Simulation summary

We ran DFT (r2SCAN) on Ca(PF6)Cl (space group P-1) and found that its mass per unit volume is 2.74 g/cm³, its E_hull (compound itself excluded from the hull) is -4 meV per atom and its cohesive energy per atom is 4.38 eV per atom. When monoclinic CrOF (space group No. 11) is calculated with r2SCAN+U+rVV10, the maximum local magnetic moment is 2.42 μB, the saturation magnetization is 1.03 T and the FM stabilisation energy against the most favourable competing order is 1 meV per magnetic atom. When hexagonal BeRbBO3 (space group No. 174) is calculated with DFT (r2SCAN), the total magnetic moment per atom is 0.00 μB per atom. When Al2O3: the α-Al2O3(0001) surface with 1 C, 1 F, 1 O and 1 H added, structure b06a5a is calculated with our DFT code (PBEsol), the total energy change from the initial state is -0.23 eV. When Tl2PdSe2 (space group Pbam) is calculated with HSE06+D3, the calculated energy gap is 0.00 eV. When monoclinic AlInMgO4 (space group No. 10) is calculated with r2SCAN+U, scaled to measurement, the Mn⁴⁺ R-line energy (r²SCAN+U) is 1.91 eV. We ran DFT (r2SCAN) on triclinic Cu2SiSe3 (space group No. 2) and found that its E_form is -0.27 eV per atom. We ran DFT (r2SCAN) on Ru: the Ru(0001) surface with 3 C and 1 O added, structure 9dfb0c and found that its total energy change from the initial state is -0.40 eV. We ran optB86b-vdW on kyawthuite (bismuth antimonate) and found that its mass per unit volume is 8.28 g/cm³ and its E_hull (compound itself excluded from the hull) is -63 meV per atom. We ran VASP (PBE) on a 3 µm Al3InP4 film with a doping density of 1 × 10^15 cm^-3 (remark: an upper limit) and found that its log10 of the tunneling current at the breakdown voltage is -20 A/cm². We ran an optimally tuned hybrid (PBE-based) on liberite (lithium beryllium silicate) and found that its calculated E_g^dir − E_g (optimally tuned hybrid) is 0.29 eV, its tuned short-range Hartree–Fock exchange fraction is 37.2 % and its spread of the WF selected for tuning is 0.90 Å². When HP3-silicon(IV) sulfide is calculated with DD-r2SCANH, the calculated energy gap is 4.84 eV. We ran r2SCAN+rVV10 on a (0001)-oriented surface of trigonal Hf2RbN3 (space group No. 164) and found that its E_vac − E_F is 1.82 eV. We ran VASP (PBEsol with hybrid band edges) on Be-doped (10^19.9 cm⁻³) AlSb alloyed with 40% AlAs and grown at 900 °C with an anion share of 0.7 (remark: in holes, at the solubility limit) and found that its log10 doping limit (cm⁻³) is 19.36. When YTeCl (space group P21/m) is calculated with vdW-DF-cx, the mass per unit volume is 4.26 g/cm³. When GeO (space group Pca21) is calculated with vdW-DF3-opt2, the mean atomic volume is 16.3 Å^3/atom.